DFT results

With MACE-MPA-0 (machine-learned potential), we obtain for GeNi3Pt3Si2 (No. 6) a minimum optical phonon frequency ω_min at the Γ point (imaginary modes negative) of 61.91 cm^-1.